Computed values

1. Sc3IrZn2 (I4/mmm), +2% biaxial strain in the (001) plane: GGA-PBEsol DOS within ~0.4 eV of EF 0.610 states/eV per atom, elastic strain energy 6.735 meV atom⁻¹, average in-plane normal stress (+ tensile, − compressive) 3.194 GPa
2. MnPd2Ga (Fm-3m): HSE DOS within ~0.2 eV of EF 0.327 states/eV per atom, spin polarization near EF -13.20 %, largest on-site spin moment 4.322 μ_B
3. Ti2V2C3 (C2/m), -2.25% biaxial strain in the (001) plane: r²SCAN a-axis length 9.846 Å, unit-cell parameter b 2.956 Å, c-axis lattice parameter 5.176 Å, mass per unit volume 5.299 g cm⁻³, mean nearest-neighbor separation 2.023 Å, shortest center-to-vertex distance in the C coordination polyhedron 1.983 Å
4. CrTi2HfN4 (Cmmm), +1% uniaxial strain along [010], other dimensions held: GGA-PBEsol DOS within ~0.2 eV of EF 0.414 states/eV per atom, spin polarization near EF -13.81 %, largest on-site spin moment 1.498 μ_B, elastic strain energy 1.710 meV atom⁻¹, uniaxial normal stress (compression negative) 5.749 GPa
5. Sn4GeS4Se6 (P3m1): DFT-LDA (remark: doubtful: it includes the strain energy of another functional's geometry) enthalpy of formation -0.34 eV per atom
6. CsRbPdGe2 (P-6m2): DFT-LDA polycrystalline shear modulus in the Voigt-Reuss-Hill approximation 7.97 GPa, isotropic Young's modulus in the Voigt–Reuss–Hill (VRH) scheme 21.24 GPa, Hill-averaged Poisson ratio 0.332
7. Sc6N (P-31m): MS2 DOS within ~0.2 eV of EF 1.605 states/eV per atom
8. SnCdS2 (P-3m1): PET-OMat-S (machine-learned potential) V/N 23.2 Å3/atom